PBEsol run on LaPt2B in P6_222, no. 180 (remark: doubtful: it includes the strain energy of another functional's geometry) finished: formation enthalpy = -0.87 eV per atom